Computed values

BaSi₂O₅ (Cmce, #64)
functional: HSE06 hybrid DFT
calculated electronic band gap: 5.96 eV